With HSE06 with spin–orbit coupling, we obtain for an In₀.₅Ga₀.₅As₀.₉₃₇₅P₀.₀₆₂₅/In₀.₄₃₇₅Al₀.₅₆₂₅As₀.₅₆₂₅P₀.₄₃₇₅ heterostructure on a (001) InP substrate an electron barrier from the first layer into the second of 0.719 eV, a hole barrier from the first layer into the second of 0.377 eV, a calculated first layer's gap of 0.698 eV and a calculated second layer's gap of 1.793 eV.
With r2SCAN+rVV10, we obtain for Mg₂SiO₄ (101) deposited on Ba₂ZnN₂ (001) a work of separation of 1.77 J/m², a shortest distance across of 1.96 Å and an interface dipole of 1.71 eV.
With r2SCAN, we obtain for a film of crystalline Ti₃W on a-HfSiO₄, interfacial oxygen 2 nm⁻² (remark: a learned potential made the glass; this method failed its lab check) an effective work function of 3.953 eV.
With r2SCAN+rVV10 with HSE06 band edges, we obtain for the InGaAs₂ (100) [zincblende (110)]/XeF₃ (010) interface a valence offset (film less substrate) of 3.17 eV and a conduction offset (film less substrate) of -0.51 eV.
Calculations on an In (101) contact to 1L-BiOI with r2SCAN+rVV10 yield a unrelaxed work of separation of 0.314 J/m², a spacing of 3.533 Å, a work function of the contact of 3.945 eV and a change of vacuum level on adding the sheet of 0.406 eV.
With r2SCAN, we obtain for the a-Ta₀.₆Sc₀.₄O₂.₁/1L-MoS₂ interface (remark: a learned potential made the glass; this method failed its lab check) an insulator density of 6.029 g/cm³ and an insulator's optical permittivity of 3.941.
Calculations on AlInAs₂ (100) [zincblende (110)] deposited on LiAlSi (110) with r2SCAN+rVV10 yield a work of separation of 1.91 J/m², a shortest distance across of 2.51 Å and an interface dipole of 0.53 eV.
Calculations on Yb on β-Ga2O3(001) with r2SCAN with HSE06 band edges (remark: this method failed its lab check) yield an electron barrier of -0.09 eV and a hole barrier of 4.27 eV.
With r2SCAN+rVV10, we obtain for C (0001) (graphite structure) with a Ni (111) overlayer a spacing of 3.13 Å.
With r2SCAN+rVV10 with HSE06 band edges, we obtain for a Nb₂Se (001)/Bi₁₂SiO₂₀ (110) stack (remark: this method failed a lab check: a barrier's change between two metals on one substrate) a hole barrier of 3.23 eV.
Calculations on P-3m1 La2O3(01-11), distorted by relaxation, on Pm-3m FeCo(110) with r2SCAN+rVV10 (remark: this method missed its lab check) yield a static permittivity of the film along the normal of 24.9.
With r2SCAN+rVV10 with HSE06 band edges, we obtain for a WC (101̄0)/Sc₄C₃ (110) stack (remark: this method failed a lab check: a barrier's change between two metals on one substrate) an electron barrier of 0.79 eV and a hole barrier of 0.18 eV.
Calculations on Bi₂O₃ (010) (bismite structure) with a Hf (0001) overlayer with r2SCAN+rVV10 (remark: the interface didn't stay intact) yield a spacing of 0.91 Å.
Calculations on Pnma MoGe2(101) on I-43d Bi4Ge3O12(100) with r2SCAN+rVV10 yield a shortest distance across of 1.85 Å and an interface dipole of -0.85 eV.
With r2SCAN+rVV10, we obtain for Ac (111) deposited on CaAgP (101̄0) (remark: this method failed a lab check: work of separation) a work of separation of 2.18 J/m².
Calculations on OsB₂ (210) (ruthenium diboride structure) with a Rh (111) overlayer with r2SCAN+rVV10 yield a spacing of 1.32 Å.
With HSE06 with spin–orbit coupling, we obtain for an Al₀.₁₂₅In₀.₈₇₅Sb/InSb heterostructure on a (001) InSb substrate an electron barrier from the first layer into the second of -0.134 eV, a hole barrier from the first layer into the second of -0.023 eV, a calculated first layer's gap of 0.234 eV and a calculated second layer's gap of 0.077 eV.
Calculations on the Mg₂NF (001)/PbS (100) interface with r2SCAN+rVV10 with HSE06 band edges yield a valence offset (film less substrate) of -1.38 eV.
Calculations on P43212 Cu2S(101) on Cmc21 Sr2Nb2O7(010) with r2SCAN+rVV10 yield a work of separation of 0.50 J/m², a shortest distance across of 2.01 Å and an interface dipole of 0.21 eV.
With r2SCAN with HSE06 band edges, we obtain for CoAl on O-terminated diamond(001) (remark: this method failed its lab check) an electron barrier of 3.43 eV and a hole barrier of 1.87 eV.
With dielectric-dependent PBE0, we obtain for the a-La₀.₇B₀.₃O₁.₀₉N₀.₂₇/4H-SiC interface (remark: a learned potential made the glass) a calculated insulator gap of 4.403 eV.
Calculations on a TaC (100) contact to 1L-HfSe₂ with r2SCAN+rVV10 yield a unrelaxed work of separation of 0.960 J/m², a spacing of 2.837 Å, a work function of the contact of 3.682 eV and a change of vacuum level on adding the sheet of 1.125 eV.
Calculations on the Ni₃Ge–GaAs (001) interface with r2SCAN yield an interface energy of 1.11 J/m².
Calculations on R-3c LaAlO3(01-12) on I4/mmm Sr2TiO4(001) with r2SCAN+rVV10 yield a shortest distance across of 2.35 Å.
With r2SCAN with HSE06 band edges, we obtain for the HfSi–diamond (001) interface (remark: this method failed its lab check) an electron barrier of 3.82 eV and a hole barrier of 1.47 eV.
Calculations on the Fe-on-Ga or Fe-on-In substitutional defect at the interface of In₀.₂₅Ga₀.₇₅N on (0001) GaN (impurity sheet density 2.85×10¹⁴ cm⁻²) with HSE06 (remark: a nearly equal site gives another shift) yield a segregation energy (from the interior of GaN) of -0.05 eV, a segregation energy (from the interior of In0.25Ga0.75N) of 0.02 eV, a partition energy (inside In0.25Ga0.75N less inside GaN) of -0.07 eV and a shift of the band offsets (In0.25Ga0.75N less GaN) of -0.03 eV.
With r2SCAN, we obtain for S_Ge or S_Si at the Si₀.₇₅Ge₀.₂₅/Si(110) interface (impurity sheet density 0.6×10¹⁴ cm⁻²) (remark: the alloy is an ordered stand-in) a segregation energy (from the interior of Si) of -0.10 eV and a segregation energy (from the interior of Si0.75Ge0.25) of 0.04 eV.
With r2SCAN+rVV10, we obtain for BP (110) deposited on MgAs₄ (100) a work of separation of 0.87 J/m², a shortest distance across of 2.07 Å and an interface dipole of 0.90 eV.
In the lab, the interface of InP with CdS shows a conduction band offset of 0.3 eV (in size, (100) face, crystalline CdS on InP(100), photoemission). With HSE06, we obtain for the InP (110)/cubic CdS (110) interface (remark: this method missed its lab check) a conduction offset (film less substrate) of 0.20 eV.
With r2SCAN+rVV10 with HSE06 band edges, we obtain for Cd(0001) on HfO2(101) (tetragonal zirconia structure) an electron barrier of 1.93 eV.
Calculations on PdSe2 on WSeS with r2SCAN+rVV10 with HSE06 band edges yield an electron barrier from the lower sheet into the upper of 0.277 eV.
Calculations on the Cr₃Si–O-terminated diamond (001) interface with r2SCAN with HSE06 band edges (remark: this method failed its lab check) yield an electron barrier of 3.30 eV and a hole barrier of 2.00 eV.